DFT results

At the DFT-r2SCAN level, LaMgY4 (space group P4/mmm) shows a bare intraband plasma frequency ħω_p of 2.59 eV, a smallest principal Drude plasma energy ħω_p of 1.37 eV, a lowest plasmon excitation energy of 11.23 eV, a plasmonic quality factor −ε_1/ε_2 at 633 nm of 0.08, an absorptance averaged over the solar spectrum in the opaque limit of 43 % and a T_vis of a 10 nm film of 26 %.
At the DFT-r2SCAN level, CrGeRu2 (space group P4/mmm) shows a bare intraband plasma frequency ħω_p of 2.26 eV, a smallest principal Drude plasma energy ħω_p of 1.78 eV, a lowest plasmon excitation energy of 19.64 eV, an absorptance averaged over the solar spectrum in the opaque limit of 44 %, a T_vis of a 10 nm film of 17 % and a hyperbolic spectral bandwidth Δ(ħω) of 0.00 eV.
According to DFT-r2SCAN, CuPd6Sn2 (space group P42/mnm) has a bare intraband plasma frequency ħω_p of 5.25 eV, a smallest principal Drude plasma energy ħω_p of 4.98 eV, a plasmonic quality factor −ε_1/ε_2 at 633 nm of 0.61, an absorptance averaged over the solar spectrum in the opaque limit of 33 %, a T_vis of a 10 nm film of 35 % and a hyperbolic spectral bandwidth Δ(ħω) of 0.00 eV.
At the DFT-r2SCAN level, Co2InV (space group P4/mmm) shows a bare intraband plasma frequency ħω_p of 2.15 eV, a smallest principal Drude plasma energy ħω_p of 1.55 eV, a lowest plasmon excitation energy of 14.07 eV, an absorptance averaged over the solar spectrum in the opaque limit of 45 %, a T_vis of a 10 nm film of 14 % and a hyperbolic spectral bandwidth Δ(ħω) of 0.00 eV.
According to r2SCAN+rVV10, Au2Cs3I7 (space group I4/mmm) has a bare intraband plasma frequency ħω_p of 2.63 eV, a smallest principal Drude plasma energy ħω_p of 0.25 eV, a lowest plasmon excitation energy of 1.29 eV, a width of the transparent window on the high-energy side of the plasmon of 0.05 eV, an absorptance averaged over the solar spectrum in the opaque limit of 68 % and a T_vis of a 10 nm film of 75 %.
At the DFT-r2SCAN level, MgPt5Sb (space group P4/mmm) shows a bare intraband plasma frequency ħω_p of 4.51 eV, a lowest plasmon excitation energy of 20.42 eV, a plasmonic quality factor −ε_1/ε_2 at 633 nm of 0.19, an absorptance averaged over the solar spectrum in the opaque limit of 35 %, a T_vis of a 10 nm film of 13 % and a hyperbolic spectral bandwidth Δ(ħω) of 0.00 eV.
According to DFT-r2SCAN, La7Zn (space group Fm-3m) has a bare intraband plasma frequency ħω_p of 3.07 eV, a lowest plasmon excitation energy of 9.46 eV, a plasmonic quality factor −ε_1/ε_2 at 633 nm of 0.94, an absorptance averaged over the solar spectrum in the opaque limit of 24 %, a T_vis of a 10 nm film of 18 % and an average imaginary part of the interband relative permittivity (800–2500 nm) of 78.
According to DFT-r2SCAN, MgTiZr2 (space group P4/mmm) has a bare intraband plasma frequency ħω_p of 3.49 eV, a smallest principal Drude plasma energy ħω_p of 3.03 eV, a plasmonic quality factor −ε_1/ε_2 at 633 nm of 0.20, an absorptance averaged over the solar spectrum in the opaque limit of 37 %, a T_vis of a 10 nm film of 17 % and an average imaginary part of the interband relative permittivity (800–2500 nm) of 41.